| formula | space group | functional | result |
|---|---|---|---|
| Zn3As2O6 | Pbam | DFT (r2SCAN) | elastic constant (C44) 17.7 GPa; elastic constant (C55) 19.3 GPa; elastic constant (C66) 25.1 GPa |
| Na2MnP2O7 | P-1 | r2SCAN+U | elastic constant (C45) 4.4 GPa; elastic constant (C46) -1.7 GPa; elastic constant (C56) 9.0 GPa |
| Cs2Te | Pnma | r2SCAN+rVV10 | elastic constant (C44) 5.1 GPa; elastic constant (C55) 6.7 GPa; elastic constant (C66) 6.6 GPa |
| MoWNbTa | No. 99 | DFT (r2SCAN) | elastic constant (C11) 395 GPa; elastic constant (C12) 167 GPa; elastic constant (C13) 166 GPa; elastic constant (C33) 393 GPa; elastic constant (C44) 62.0 GPa; elastic constant (C66) 65.7 GPa |
| C5H9Al3FN2O12P3 | P-1 | r2SCAN+rVV10 | elastic constant (C24) 21.8 GPa; elastic constant (C25) 0.9 GPa; elastic constant (C26) -12.4 GPa; elastic constant (C34) 17.6 GPa; elastic constant (C35) 8.6 GPa; elastic constant (C36) -6.6 GPa |
| inverse trirutile WCr2O6 | No. 136 | r2SCAN+U | elastic constant (C11) 304 GPa; elastic constant (C12) 217 GPa; elastic constant (C13) 154 GPa; elastic constant (C33) 452 GPa; elastic constant (C44) 122 GPa; elastic constant (C66) 235 GPa |
| Zn4Cu2Y3 | No. 12 | DFT (r2SCAN) | elastic constant (C44) 32.0 GPa; elastic constant (C55) 23.2 GPa; elastic constant (C66) 32.3 GPa; elastic constant (C15) -12.7 GPa; elastic constant (C25) -4.2 GPa; elastic constant (C35) -18.6 GPa |
| Al4Pt2La | No. 62 | DFT (r2SCAN) | elastic constant (C11) 192 GPa; elastic constant (C12) 77.8 GPa; elastic constant (C13) 82.8 GPa; elastic constant (C22) 211 GPa; elastic constant (C23) 82.7 GPa; elastic constant (C33) 156 GPa |
| MoNbTa6 | No. 65 | DFT (r2SCAN) | elastic constant (C44) 64.7 GPa; elastic constant (C55) 63.3 GPa; elastic constant (C66) 56.8 GPa |
| Mg6Ga5Sn | Cmmm | DFT (r2SCAN) | elastic constant (C11) 81.6 GPa; elastic constant (C12) 28.6 GPa; elastic constant (C13) 40.0 GPa; elastic constant (C22) 82.6 GPa; elastic constant (C23) 40.5 GPa; elastic constant (C33) 95.9 GPa |
| Al5AuRh4 | No. 123 | DFT (r2SCAN) | elastic constant (C11) 321 GPa; elastic constant (C12) 138 GPa; elastic constant (C13) 145 GPa; elastic constant (C33) 263 GPa; elastic constant (C44) 94.7 GPa; elastic constant (C66) 102 GPa |
| PdCa2Ba | No. 63 | DFT (r2SCAN) | elastic constant (C11) 40.4 GPa; elastic constant (C12) 17.2 GPa; elastic constant (C13) 18.5 GPa; elastic constant (C22) 24.8 GPa; elastic constant (C23) 12.4 GPa; elastic constant (C33) 30.1 GPa |
| HS2IO8 | No. 14 | r2SCAN+rVV10 | elastic constant (C46) 1.2 GPa |
| In5Pd2Y | No. 71 | DFT (r2SCAN) | elastic constant (C11) 116 GPa; elastic constant (C12) 64.9 GPa; elastic constant (C13) 56.3 GPa; elastic constant (C22) 134 GPa; elastic constant (C23) 74.9 GPa; elastic constant (C33) 126 GPa |
| FeMg3Si2O8 | No. 14 | r2SCAN+U | elastic constant (C46) -1.4 GPa |
| CsCa(N3)3·H2O | No. 2 | DFT (r2SCAN) | elastic constant (C44) 8.1 GPa; elastic constant (C55) 5.0 GPa; elastic constant (C66) 12.2 GPa; elastic constant (C14) -2.9 GPa; elastic constant (C15) 1.4 GPa; elastic constant (C16) 0.6 GPa |